{"compound": "amorphous Ga-Zn mixed oxide with a molar Ga-to-Zn ratio of 5:1", "system": "Ga atom (bonded to 4 O; 3.83 Å from the defect) at an O vacancy (charge 0; the missing O was bonded to 2 Ga and 1 Zn; nearest metals Ga at 1.2 Å, Ga at 1.6 Å, Zn at 2.5 Å, Ga at 3.1 Å and Ga at 3.3 Å)", "method": "r2SCAN meta-GGA", "remark": "such values missed their lab check; a learned potential made the glass", "quadrupole coupling C_Q of ⁷¹Ga [MHz]": -12.2, "field-gradient asymmetry η": 0.66}
{"compound": "B1 magnesium oxide", "system": "B at the Mg position, charge 0, C3v symmetry, local vibrational mode: the highest of 2", "method": "RPBE at r2SCAN's lattice", "remark": "its lab check passed, but had no case like this", "harmonic wavenumber [cm-1]": 720}
{"compound": "monoclinic ZrO2", "space_group": "P21/c", "system": "Nb on Zr's site next to a vacancy of O, charge +2, spin 1/2, on the O site with 3 Zr at a mean 2.09 Å, about C1 symmetry, nucleus: O with 1 Nb at 2.00 Å and 3 Zr at 2.19 to 2.32 Å, 2.0 Å from the atom with the most spin", "method": "HSE06 hybrid DFT", "isotropic ¹⁷O hyperfine coupling a [MHz]": -5.06, "axial ¹⁷O hyperfine coupling b (A∥ = a + 2b) [MHz]": -4.75, "quadrupole coupling eQVzz/h of ¹⁷O [MHz]": 1.41, "field-gradient asymmetry η": 0.74, "net spin on the atom (in its Voronoi cell) [electrons]": 0.029, "net s spin on the atom (in its PAW sphere) [electrons]": 0.001}
{"compound": "Al(CH3)2Cl adsorbed on the Al-terminated NiAl(100) surface", "method": "rev-vdW-DF2", "remark": "this method missed its lab check", "adsorption energy (negative if bound) [eV]": -1.97, "formation energy (against Al(s), CH4(g), HCl(g) and H2(g)) [eV]": -1.83}
{"compound": "Cu(CH3N(CH2)CH2CH(CH3)O)* → Cu* + CH3N(CH2)CH2CH(CH3)O* on the Al/Cu-terminated θ-CuAl2(101) surface", "method": "r2SCAN+rVV10//rev-vdW-DF2", "remark": "the same calculation in rev-vdW-DF2 missed its lab check; the surface itself rearranges; an earlier saddle may be higher", "activation barrier from the adsorbed reactant [eV]": 0.70}
{"compound": "reaction Ru(Me-amd)2(CO)2* → Ru(Me-amd)(CO)2* + Me-amd* on Ru(0001) precovered with 5.0 CH3 per nm²", "system": "1.59 nm² cell, Me-amd: N,N'-dimethylacetamidinate", "method": "optB88-vdW//rev-vdW-DF2", "remark": "the same calculation in rev-vdW-DF2 missed its lab check on clean surfaces' barriers; any barrier to entering the layer is left out; DFT didn't follow the whole path", "energy of the transition state relative to the gas-phase reactant [eV]": -1.92}
{"compound": "amorphous In-Zn mixed oxide with a molar In-to-Zn ratio of 2:1", "system": "O atom (neighbours Zn at 1.99 Å (which has 4 O), In at 2.09 Å (6 O), In at 2.11 Å (4 O), In at 2.22 Å (6 O); 3.51 Å from the defect) at an O vacancy (charge 0; the missing O was bonded to 3 In; nearest metals In at 1.7 Å, In at 2.1 Å, In at 3.4 Å, In at 3.6 Å and In at 3.8 Å), 1 eV smearing, energy calibration from the experimental ZnO peak position", "method": "r2SCAN with a full core hole", "remark": "such values missed their lab check; a learned potential made the glass; it may ionize in a larger cell", "onset of the O K-edge absorption (where the cross-section reaches 0.25 Mb) [eV]": 532.20, "centroid of the O K-edge absorption (over 528 to 548 eV) [eV]": 538.63, "peak energy of the O K-edge absorption (1st of 4 peaks) [eV]": 535.4, "peak energy of the O K-edge absorption (2nd of 4 peaks) [eV]": 539.5, "peak energy of the O K-edge absorption (3rd of 4 peaks) [eV]": 541.7, "peak energy of the O K-edge absorption (4th of 4 peaks) [eV]": 544.7}
{"compound": "second transition state (TS2) in the mechanism by which H3PO4 cleaves the W–O bond of WO2(OH)-OWO2OH (a cluster representing WO3) in water", "system": "4 further explicit waters, etchant at 1 mol/L, a path on which the metal first binds the new group; at this point: H transfer", "method": "ωB97M-V/SMD//B3LYP-D4", "W-O Wiberg bond order (bond to the leaving group)": 0.69, "intrinsic atomic orbital charge on the central W [e]": 2.07, "intrinsic atomic orbital charge on the leaving O [e]": -0.83}
{"compound": "α-quartz SiO2(0001) with 9.7 F per nm²", "system": "etch step (*O)SiF3 + ClF3(g) → *OClF2 + SiF4(g) (ClF3 breaking the last Si-O back bond; once the site has reacted with 1 HF), 1.44 nm² cell", "method": "rev-vdW-DF2//r2SCAN+rVV10", "remark": "r2SCAN+rVV10 missed its lab check on barriers; a higher saddle may lie on the way; a lower path may exist; the saddle covers only a later part of the step", "activation barrier (from the adsorbed state) [eV]": 1.65, "transition-state energy (relative to the separated reactants) [eV]": 1.44, "overall barrier (largest rise from any state to a later one, desorption included) [eV]": 1.65}
{"compound": "amorphous In-Ga-Zn oxide (In:Ga:Zn = 4:2:3)", "system": "In atom (with a share of the trapped electrons; neighbours O at 2.15, 2.16 and 2.20 Å; nearest metal In at 2.88 Å; 2.01 Å from the defect) at an O vacancy with one H 2.8 Å away (charge -1; as H on metal; the missing O was bonded to 3 In; the metals nearest to the vacant site are In at 1.9 Å, In at 2.0 Å, In at 2.5 Å, In at 3.1 Å and In at 3.2 Å)", "method": "r2SCAN ΔSCF", "remark": "not checked against measurements; a learned potential made the glass; metals trap two of the electrons, and in HSE06 such forms are almost never as stable as charge +1; without the cell's charged background, about 0.2 eV higher per unit of positive charge", "core-level In 3d binding-energy shift (relative to its element's mean in the defect-free film) [eV]": -0.28}
{"compound": "reaction AlH3(N(CH3)3)* → AlH2(N(CH3)3)* + H* on Al-terminated Al3Ti(110) precovered with 10.0 Cl per nm²", "system": "A = 1.4 nm²", "method": "harmonic transition-state theory on RPBE//rev-vdW-DF2", "remark": "the layer has a lower arrangement that the search missed; the surface itself rearranges; the layer rearranges into a higher form than its reference, and a lower one may exist; may include a further rebuilding of the surface; any barrier to entering the layer is left out; no saddle, and the path may rise further; may be too fast, as any rise to the separated fragments isn't counted", "log10 of the reaction probability per collision from the gas (300 °C, if the layer doesn't block it)": -13.2}
{"compound": "amorphous In-Ga mixed oxide with a molar In-to-Ga ratio of 2:1", "system": "O atom (bonded to 3 In and 1 Ga; 2.59 Å from the defect) at interstitial H (charge +1; as a hydroxyl; nearest metals In at 2.5 Å, In at 2.5 Å, In at 2.6 Å, In at 2.9 Å and Ga at 3.0 Å)", "method": "LAK on r2SCAN geometries", "remark": "such values missed their lab check; a learned potential made the glass", "quadrupole coupling C_Q of ¹⁷O [MHz]": 3.07}
{"compound": "amorphous In-Zn oxide (In:Zn = 1:2)", "system": "In atom (bonded to 5 O; 2.75 Å from the defect) at interstitial H (charge +1; as a hydroxyl; nearest metals Zn at 2.3 Å, Zn at 2.5 Å, In at 2.7 Å, In at 2.7 Å and In at 2.7 Å)", "method": "LAK on r2SCAN geometries", "remark": "such values missed their lab check, which had only other elements; a learned potential made the glass; the sign means little, as η is near 1", "quadrupole coupling C_Q of ¹¹⁵In [MHz]": -164}
{"compound": "α-Al2O3", "space_group": "R-3c", "system": "P on O's site, charge 0, C2 symmetry", "method": "r2SCAN meta-GGA", "mean distance from P to 2 Al neighbours (for the defect's P) [Å]": 2.105, "net spin moment [μB]": 1}
{"compound": "zinc-blende AlAs", "space_group": "F-43m", "system": "O on As's site, charge +1, C3v symmetry, local vibrational mode: the 5th highest of 5, 2-fold degenerate, in a phonon gap", "method": "r2SCAN meta-GGA", "remark": "the structure may be metastable in r2SCAN", "share of the mode's kinetic energy (on a nearby As, the 3rd highest in share of 3 such)": 0.02}
{"compound": "OH on S's site in free-standing monolayer SnS (puckered)", "method": "HSE06 hybrid DFT", "remark": "such sites, shapes and spins missed their lab check", "net spin moment (charge +1) [μB]": 0.0, "net spin moment (charge 0) [μB]": 1, "net spin moment (charge -1) [μB]": 0.0, "net spin moment (charge -2) [μB]": 1}
{"compound": "amorphous form of In2O3", "system": "In atom (bonded to 6 O; 2.26 Å from the defect) at an O vacancy (charge +2; the missing O was bonded to 3 In; nearest metals In at 2.2 Å, In at 2.3 Å, In at 2.4 Å, In at 3.1 Å and In at 3.2 Å)", "method": "r2SCAN meta-GGA", "remark": "such values missed their lab check, which had only other elements; a learned potential made the glass", "quadrupole coupling C_Q of ¹¹⁵In [MHz]": 190, "field-gradient asymmetry η": 0.43}
{"compound": "amorphous Ga-Zn mixed oxide with a molar Ga-to-Zn ratio of 1:1", "system": "O atom (bonded to 2 Ga and 1 Zn; 3.82 Å from the defect) at interstitial H (charge +1; as a hydroxyl; nearest metals Zn at 2.3 Å, Zn at 2.4 Å, Zn at 2.4 Å, Zn at 2.6 Å and Ga at 3.6 Å)", "method": "LAK on r2SCAN geometries", "remark": "such values missed their lab check; a learned potential made the glass", "quadrupole coupling C_Q of ¹⁷O [MHz]": 4.75}
{"compound": "Al6Re", "space_group": "Cmcm", "system": "0.2 at.% excess Re", "method": "RPBE + transition-state theory with r2SCAN vibrations", "remark": "the same calculation in r2SCAN missed its lab check on diffusion in compounds; a lower path may exist", "Arrhenius activation energy at 300 °C of the net-transport (not tracer) diffusivity of whole formula units (along a) [eV]": 2.32, "log10 of the net-transport (not tracer) diffusivity of whole formula units in cm²/s at 100 °C (along a)": -33.0, "log10 of the net-transport (not tracer) diffusivity of whole formula units in cm²/s at 300 °C (along a)": -22.1, "log10 of the net-transport (not tracer) diffusivity of whole formula units in cm²/s at 400 °C (along a)": -19.1}
{"compound": "the aqueous cleavage of the Si-O bond of SiF3-OSiH3 (a cluster model of SiO2) by OH⁻", "system": "4 further explicit waters, etchant at 1 mol/L, associative path", "method": "LC-ωPBE-D3(BJ)/SMD//B3LYP-D4", "remark": "this method missed its lab check; the change with temperature is unreliable", "log10 of the Eyring rate per bond in s⁻¹ (80 °C, 1 mol/L of etchant)": 3.3}
{"compound": "hydroxylated cubic bixbyite Y2O3(111) (3.1 bridging OH/nm²)", "system": "surface Y atom (bonded to 5 O, and to O of the adsorbate; 1.5 Å below the adsorbate-free surface's top heavy atom) beside reacted EtOH (split into C2H5O (on Y) and H (on O)), adsorbed at a surface density of 0.52 × 10¹⁴ per cm²", "method": "PBEsol ΔSCF on r2SCAN+rVV10 geometries", "remark": "its lab check passed, but had no case like this; other products may be lower; less sure for a transition metal in a compound", "core-level Y 3d5/2 binding-energy shift (relative to the substrate's own line) [eV]": 0.13}
{"compound": "gaseous Sc(vinyl)3", "system": "name: trivinylscandium", "method": "ωB97M-V//ωB97X-D3(BJ)", "change in the cation's energy on relaxing from the neutral's geometry (the cation is rearranged) [eV]": -3.84}
{"compound": "amorphous In-Ga mixed oxide with a molar In-to-Ga ratio of 1:2", "system": "O atom (bonded to 3 Ga; to 2 Ga without the defect; 2.98 Å from the defect) at interstitial H (charge -1; as H on metal; nearest metals Ga at 1.6 Å, In at 2.5 Å, Ga at 2.7 Å, Ga at 2.8 Å and In at 3.5 Å)", "method": "HSE06 on r2SCAN geometries", "remark": "such values missed their lab check; a learned potential made the glass; usually not the lowest form at this charge; includes a lasting rearrangement of the glass", "quadrupole coupling C_Q of ¹⁷O [MHz]": 5.29}
{"compound": "fluorinated (-111) facet of m-ZrO2 carrying 18.0 F per square nanometre", "system": "reaction Zr(acac)* + 3 F* → Zr vacancy + ZrF3(acac)(g) at a top Zr atom (originally bonded to 6 F; already out on the surface, 6.4 Å from its lattice site), 1.33 nm² supercell with the surface rebuilt", "method": "rev-vdW-DF2//r2SCAN+rVV10", "remark": "not checked against measurements; includes a rearrangement of the surface; the surface has many rebuilt forms, and lower ones may exist; the surface is metastable, as it has a lower form", "desorption energy of the etch product [eV]": 2.63}
{"compound": "amorphous In-Ga-Zn oxide (In:Ga:Zn = 2:1:3)", "system": "O atom (bonded to 2 In, 1 Ga and 1 Zn; 3.99 Å from the defect) at interstitial H (charge -1; as a hydroxyl; nearest metals Zn at 2.2 Å, In at 2.4 Å, In at 2.6 Å, Zn at 2.7 Å and Zn at 2.8 Å)", "method": "LAK on r2SCAN geometries", "remark": "such values missed their lab check; a learned potential made the glass; it may ionize in a larger cell; metals trap two of the electrons, and in HSE06 such forms are almost never as stable as charge +1", "quadrupole coupling C_Q of ¹⁷O [MHz]": 2.35}
{"compound": "silicon-I", "system": "Au at a substitutional site complexed with a Mn interstitial defect, spin-polarized, total moment 3 μB at charge state +1 and 4 μB at charge state 0", "method": "HSE06 hybrid DFT", "remark": "may be a broken-symmetry spin state; such values missed their lab check", "emission width at 0 K (electron capture at charge +1) [eV]": 0.10, "emission width at 0 K (hole capture at charge 0) [eV]": 0.10}
{"compound": "MgCl2 (10-14)", "system": "ligand transfer Cl* + Si(CH3)3(NMe2) → NMe2* + SiCl(CH3)3, which hands NMe2 to a top Mg atom (originally bonded to 5 Cl), cell area 1.56 nm²", "method": "HSE06-D3(BJ)//r2SCAN+rVV10", "remark": "not checked against measurements", "adsorption energy before reaction (negative if bound) [eV]": -1.09, "reaction energy (from the separated reactants to the separated products) [eV]": 0.42, "reaction energy (from the separated reactants to the adsorbed products, before desorption) [eV]": 0.98}
{"compound": "bcc tantalum", "system": "V_Ta-mediated Zn_Ta diffusion, path: the lowest for long-range travel", "method": "DFT (PBEsol)", "remark": "a rival form or path lies close; this method missed its lab check", "migration volume (positive if pressure raises the barrier) [Å³]": 0.4, "slope of the migration barrier with tensile biaxial strain in the (110) plane (minimum over orientations) [meV/%]": -49, "slope of the migration barrier with tensile biaxial strain in the (110) plane (maximum over orientations) [meV/%]": 38, "slope of the migration barrier with tensile strain under uniaxial stress along [100] [meV/%]": -1}
{"compound": "gas-phase electron-impact process Mo(CO)5·thf + e⁻ → Mo(CO)5⁺ + thf + 2 e⁻", "system": "thf: tetrahydrofuran", "method": "r2SCAN-D4//ωB97X-D3(BJ)", "remark": "not checked against measurements", "thermochemical threshold energy at 0 K [eV]": 9.62}
{"compound": "EtOH adsorbed on β-Si3N4(0001) with 6.0 Cl and 6.0 NH per nm²", "system": "molecularly adsorbed at 0.67 per nm²", "method": "rev-vdW-DF2//r2SCAN+rVV10", "remark": "not checked against measurements; at best metastable, as a reacted form is lower in r2SCAN+rVV10", "adsorption energy (negative if bound) [eV]": -0.24}
{"compound": "Ti/Rh(111) (single adatom)", "system": "no reaction with the surface", "method": "r2SCAN+rVV10", "remark": "this method missed its lab check; the slab's magnetism may be an artefact", "binding energy against the free atom (positive if bound) [eV]": 6.20}
{"compound": "reactant-side complex on the gas-phase abstraction pathway from Nb(CH3)3Cl2 + H to Nb(CH2)(CH3)2Cl2 + H2", "system": "calculated as a doublet", "method": "ωB97X-D3(BJ)", "C-H distance (bond that the reaction breaks) [Å]": 1.10, "C-H Mayer bond order (bond that the reaction breaks)": 0.92, "H-H distance (bond that the reaction forms) [Å]": 3.22, "H-H Mayer bond order (bond that the reaction forms)": 0.00}